I4/mmm TiAl3(112) on P63mc ZnO(11-20); r2SCAN+rVV10; minimum atom–atom distance between film and substrate: 1.85 Å; interface dipole: -0.37 eV
trigonal CdAs2O6(10-12) covered by cubic Mo3Ga(100); r2SCAN+rVV10; minimum atom–atom distance between film and substrate: 2.03 Å; interface dipole: -1.20 eV
Pmmn RuB2(100) on I222 Ag2BaSnS4(010); r2SCAN+rVV10; minimum atom–atom distance between film and substrate: 1.83 Å; interface dipole: 0.21 eV
hexagonal AlN(0001)A covered by cubic CoSi(111); r2SCAN+rVV10; minimum atom–atom distance between film and substrate: 1.82 Å; interface dipole: 2.27 eV
Pm-3n Nb3Te(110) on I-42d CuInTe2(110); r2SCAN+rVV10; minimum atom–atom distance between film and substrate: 2.68 Å; interface dipole: -0.98 eV
cubic Be2C(111) covered by trigonal Ta2C(0001); r2SCAN+rVV10; minimum atom–atom distance between film and substrate: 2.42 Å; interface dipole: 1.79 eV
orthorhombic AgCu2PS4(010) covered by cubic ErMg(100); r2SCAN+rVV10; minimum atom–atom distance between film and substrate: 2.51 Å; interface dipole: -2.17 eV
hexagonal MoTe2(0001) covered by cubic PrHg(111); r2SCAN+rVV10; minimum atom–atom distance between film and substrate: 3.12 Å; interface dipole: -1.57 eV
SiC(110) (F-43m) covered by cubic LaPb3(110); r2SCAN+rVV10; minimum atom–atom distance between film and substrate: 2.30 Å; interface dipole: -1.34 eV
hexagonal AlN(10-10) covered by cubic LiGa(100); r2SCAN+rVV10; minimum atom–atom distance between film and substrate: 1.91 Å; interface dipole: -0.17 eV
orthorhombic ZrO2(110) covered by cubic ScAl3(110); r2SCAN+rVV10; minimum atom–atom distance between film and substrate: 1.80 Å; interface dipole: 1.39 eV
Pnma PtGe(011) on Cmcm Ta3N5(001); r2SCAN+rVV10; minimum atom–atom distance between film and substrate: 1.90 Å; interface dipole: 1.42 eV
orthorhombic YScO3(001) covered by cubic YP(100); r2SCAN+rVV10; minimum atom–atom distance between film and substrate: 2.24 Å; interface dipole: 0.10 eV
P-421c Pd4Se(001) on I4/mmm BaO2(001); r2SCAN+rVV10; minimum atom–atom distance between film and substrate: 2.19 Å; interface dipole: 1.20 eV
cubic Mg2Ge(111) covered by cubic Si(111); r2SCAN+rVV10; minimum atom–atom distance between film and substrate: 2.60 Å
tetragonal TeO2(100) covered by cubic ThTe(100); r2SCAN+rVV10; minimum atom–atom distance between film and substrate: 3.48 Å; interface dipole: -0.03 eV